| Crystal | System | Method | Remark | Result |
|---|---|---|---|---|
| polar Pca2₁ phase of ZrO2 with 6.25 cat.% Er and compensating vacancies on 1.56% of O sites | (001) film at +2% biaxial strain, one quasi-random Zr30Er2O63 cell, single domain, axis 1 the long one and 3 along the polarization as counted from fluorite | DFT-r2SCAN | not checked against measurements | piezoelectric coefficient e33 -1.95 C/m2; piezoelectric coefficient e31 -3.08 C/m2; piezoelectric coefficient e32 -2.11 C/m2; piezoelectric coefficient e15 -0.56 C/m2; piezoelectric coefficient e24 0.50 C/m2 |
| wurtzite AlN with Be on 8.33% of the cation sites and Ge on 8.33% of the cation sites | stress-free, one quasi-random Al40Be4Ge4N48 cell, single domain | DFT (LDA) | not checked against measurements | piezoelectric coefficient e33 1.56 C/m2; piezoelectric coefficient e31 -0.62 C/m2; piezoelectric coefficient e15 -0.33 C/m2; piezoelectric modulus e31,f of a laterally clamped film -1.09 C/m2 |
| wurtzite Al0.75Sc0.25N with Be on 4.17% of the cation sites and O on 4.17% of the anion sites | stress-free, one quasi-random Al34Sc12Be2N46O2 cell, single domain | r2SCAN+rVV10 | not checked against measurements | piezoelectric coefficient e33 2.31 C/m2; piezoelectric coefficient e31 -0.68 C/m2; piezoelectric coefficient e15 -0.25 C/m2; piezoelectric modulus e31,f of a laterally clamped film -1.89 C/m2 |
| polar Pca2₁ phase of ZrO2 with 3.12 cat.% Ni and compensating vacancies on 1.56% of O sites | stress-free, one quasi-random Zr31NiO63 cell, single domain, axis 1 the long one and 3 along the polarization as counted from fluorite | DFT (LDA) | not checked against measurements | piezoelectric coefficient e33 -1.57 C/m2; piezoelectric coefficient e31 -0.99 C/m2; piezoelectric coefficient e32 -1.55 C/m2; piezoelectric coefficient e15 -0.14 C/m2; piezoelectric coefficient e24 0.75 C/m2 |
| wurtzite ZnO with Mg on 50% of the cation sites, with the dopants filling adjacent basal planes in turn | stress-free, Zn24Mg24O48 cell, single domain | DFT-HSE06 | not checked against measurements | piezoelectric coefficient e33 1.45 C/m2; piezoelectric coefficient e31 -0.59 C/m2; piezoelectric coefficient e15 -0.42 C/m2; piezoelectric modulus e31,f of a laterally clamped film -1.36 C/m2 |
| Zr-doped wurtzite AlN with Zr on 6.25% of cation sites and charge-compensating vacancies on 2.08% of cation sites | (0001) film at +2% biaxial strain, one quasi-random Al44Zr3N48 cell, single domain | DFT (LDA) | not checked against measurements | piezoelectric coefficient e33 2.71 C/m2; piezoelectric coefficient e31 -0.59 C/m2; piezoelectric coefficient e15 -0.19 C/m2; piezoelectric modulus e31,f of a laterally clamped film -1.86 C/m2 |
| wurtzite Al0.75Sc0.25N with substitutional Mg (4.17% of cations) and substitutional O (4.17% of anions) | stress-free, one quasi-random Al34Sc12Mg2N46O2 cell, single domain | r2SCAN+rVV10 | not checked against measurements | piezoelectric coefficient e33 2.34 C/m2; piezoelectric coefficient e31 -0.76 C/m2; piezoelectric coefficient e15 -0.29 C/m2; piezoelectric modulus e31,f of a laterally clamped film -2.04 C/m2 |
| wurtzite-type AlN with calcium substituted on 8.33% and germanium on 8.33% of the cation sites | stress-free, one quasi-random Al40Ca4Ge4N48 cell, single domain | DFT-r2SCAN | not checked against measurements | piezoelectric coefficient e33 1.38 C/m2; piezoelectric coefficient e31 -0.52 C/m2; piezoelectric coefficient e15 -0.35 C/m2; piezoelectric modulus e31,f of a laterally clamped film -0.96 C/m2 |
| wurtzite AlN with Sr on 8.33% of the cation sites and Si on 8.33% of the cation sites | stress-free, one quasi-random Al40Sr4Si4N48 cell, single domain | DFT-r2SCAN | not checked against measurements | piezoelectric coefficient e33 1.21 C/m2; piezoelectric coefficient e31 -0.42 C/m2; piezoelectric coefficient e15 -0.38 C/m2; piezoelectric modulus e31,f of a laterally clamped film -0.81 C/m2 |
| wurtzite-type GaN with zinc substituted on 12.5% and silicon on 12.5% of the cation sites | stress-free, one quasi-random Ga36Zn6Si6N48 cell, single domain | r2SCAN+rVV10 | not checked against measurements | piezoelectric coefficient e33 0.74 C/m2; piezoelectric coefficient e31 -0.43 C/m2; piezoelectric coefficient e15 -0.30 C/m2; piezoelectric modulus e31,f of a laterally clamped film -0.62 C/m2 |
| wurtzite-type GaN with magnesium substituted on 8.33% and titanium on 8.33% of the cation sites | stress-free, one quasi-random Ga40Mg4Ti4N48 cell, single domain | DFT-r2SCAN | not checked against measurements | piezoelectric coefficient e33 0.92 C/m2; piezoelectric coefficient e31 -0.40 C/m2; piezoelectric coefficient e15 -0.24 C/m2; piezoelectric modulus e31,f of a laterally clamped film -0.67 C/m2 |
| Pca2₁ HfO2 with 25% Ce on the cation sites | stress-free, one quasi-random Hf24Ce8O64 cell, single domain, axis 1 the long one and 3 along the polarization as counted from fluorite | DFT-r2SCAN | not checked against measurements | piezoelectric coefficient e33 -1.23 C/m2; piezoelectric coefficient e31 -1.28 C/m2; piezoelectric coefficient e32 -1.18 C/m2; piezoelectric coefficient e15 -0.15 C/m2; piezoelectric coefficient e24 0.64 C/m2 |
| wurtzite-type AlN with magnesium substituted on 16.7% and silicon on 16.7% of the cation sites | (0001) film at 0% biaxial strain, one quasi-random Al32Mg8Si8N48 cell, single domain | r2SCAN+rVV10 | not checked against measurements | piezoelectric coefficient e33 1.45 C/m2; piezoelectric coefficient e31 -0.58 C/m2; piezoelectric coefficient e15 -0.31 C/m2; piezoelectric modulus e31,f of a laterally clamped film -1.02 C/m2 |
| wurtzite-type GaN with magnesium substituted on 4.17% and tantalum on 2.08% of the cation sites | stress-free, one quasi-random Ga45Mg2TaN48 cell, single domain | r2SCAN+rVV10 | not checked against measurements | piezoelectric coefficient e33 0.86 C/m2; piezoelectric coefficient e31 -0.44 C/m2; piezoelectric coefficient e15 -0.30 C/m2; piezoelectric modulus e31,f of a laterally clamped film -0.67 C/m2 |
| In-doped wurtzite GaN with In on 8.33% of cation sites | (0001) film at 0% biaxial strain, one quasi-random Ga44In4N48 cell, single domain | r2SCAN+rVV10 | not checked against measurements | piezoelectric coefficient e33 0.85 C/m2; piezoelectric coefficient e31 -0.46 C/m2; piezoelectric coefficient e15 -0.33 C/m2; piezoelectric modulus e31,f of a laterally clamped film -0.68 C/m2 |
| polar Pca2₁ phase of ZrO2 with 6.25 cat.% La and compensating vacancies on 1.56% of O sites | (111) film at +2% biaxial strain, one quasi-random Zr30La2O63 cell, single domain, axis 1 the long one and 3 along the polarization as counted from fluorite | DFT-r2SCAN | not checked against measurements | piezoelectric coefficient e33 -1.83 C/m2; piezoelectric coefficient e31 -3.54 C/m2; piezoelectric coefficient e32 -2.73 C/m2; piezoelectric coefficient e15 -0.52 C/m2; piezoelectric coefficient e24 0.69 C/m2 |
| B-doped wurtzite Al0.67Sc0.33N with B on 12.5% of cation sites | stress-free, one quasi-random Al26Sc16B6N48 cell, single domain | DFT-r2SCAN | not checked against measurements | piezoelectric coefficient e33 2.22 C/m2; piezoelectric coefficient e31 -0.72 C/m2; piezoelectric coefficient e15 -0.24 C/m2; piezoelectric modulus e31,f of a laterally clamped film -2.17 C/m2 |
| polar Pca2₁ phase of HfO2 with 6.25 cat.% Y and compensating vacancies on 1.56% of O sites | (001) film at -3% biaxial strain, one quasi-random Hf30Y2O63 cell, single domain, axis 1 the long one and 3 along the polarization as counted from fluorite | DFT-r2SCAN | not checked against measurements; functionals disagree widely | piezoelectric coefficient e33 -0.38 C/m2 |
| Sc-doped wurtzite AlN with Sc on 25% of cation sites | (0001) film at +3% biaxial strain, one quasi-random Al36Sc12N48 cell, single domain | DFT (LDA) | not checked against measurements | piezoelectric coefficient e33 3.68 C/m2; piezoelectric coefficient e31 -0.76 C/m2; piezoelectric coefficient e15 -0.11 C/m2; piezoelectric modulus e31,f of a laterally clamped film -4.11 C/m2 |
| polar orthorhombic (Pca21) Hf0.5Zr0.5O2 with Y on 12.5% of the cation sites and W on 6.25% of the cation sites | stress-free, one quasi-random Hf13Zr13Y4W2O64 cell, single domain, axis 1 the long one and 3 along the polarization as counted from fluorite | r2SCAN+rVV10 | not checked against measurements | piezoelectric coefficient e33 -1.77 C/m2; piezoelectric coefficient e31 -2.04 C/m2; piezoelectric coefficient e32 -1.74 C/m2; piezoelectric coefficient e15 -0.30 C/m2; piezoelectric coefficient e24 0.63 C/m2 |
| La-doped wurtzite GaN with La on 8.33% of cation sites | (0001) film at -1% biaxial strain, one quasi-random Ga44La4N48 cell, single domain | DFT-r2SCAN | not checked against measurements | piezoelectric coefficient e33 0.73 C/m2; piezoelectric coefficient e31 -0.54 C/m2; piezoelectric coefficient e15 -0.41 C/m2; piezoelectric modulus e31,f of a laterally clamped film -0.76 C/m2 |
| wurtzite AlN with Si on 18.8% of the cation sites and compensating vacancies on 6.25% of the cation sites | stress-free, one quasi-random Al36Si9N48 cell, single domain | DFT-PBEsol | not checked against measurements | piezoelectric coefficient e33 1.60 C/m2; piezoelectric coefficient e31 -0.64 C/m2; piezoelectric coefficient e15 -0.33 C/m2; piezoelectric modulus e31,f of a laterally clamped film -1.12 C/m2 |
| Sc-doped wurtzite GaN with Sc on 16.7% of cation sites | (0001) film at 0% biaxial strain, one quasi-random Ga40Sc8N48 cell, single domain | r2SCAN+rVV10 | not checked against measurements | piezoelectric coefficient e33 1.21 C/m2; piezoelectric coefficient e31 -0.50 C/m2; piezoelectric coefficient e15 -0.29 C/m2; piezoelectric modulus e31,f of a laterally clamped film -0.95 C/m2 |
| polar Pca2₁ phase of Hf0.5Zr0.5O2 with 6.25 cat.% Er and compensating vacancies on 1.56% of O sites | (001) film at 0% biaxial strain, one quasi-random Hf15Zr15Er2O63 cell, single domain, axis 1 the long one and 3 along the polarization as counted from fluorite | DFT (LDA) | not checked against measurements | piezoelectric coefficient e33 -1.49 C/m2; piezoelectric coefficient e31 -0.89 C/m2; piezoelectric coefficient e32 -1.44 C/m2; piezoelectric coefficient e15 -0.10 C/m2; piezoelectric coefficient e24 0.72 C/m2 |